Formula	System	Theory	Remark	¹⁷O C_Q [MHz]
amorphous InGaZnO4 (cooled at 3 K/ps)	O atom (bonded to 2 In, 1 Ga and 1 Zn; 3.64 Å from the defect) at an O vacancy holding two H (charge +2; as one H on metal and a hydroxyl; the missing O was bonded to 1 In, 1 Ga and 1 Zn; nearest metals In at 2.0 Å, Ga at 2.0 Å, Zn at 2.5 Å, Zn at 2.9 Å and Ga at 2.9 Å)	HSE06 on r2SCAN geometries	such values missed their lab check; a learned potential made the glass; the sign means little, as η is near 1	-2.13